aluminum arsenide, Se_As, charge +1 | DFT (PBEsol) | onsite force constant Φ_ii of the selenium atom along any direction: 7.1 eV/Å²
zinc-blende GeSi (space group F-43m), Se on Ge's site, ordered model, charge +2 | DFT (r2SCAN) | onsite force constant Φ_ii of the selenium atom along any direction: 7.0 eV/Å²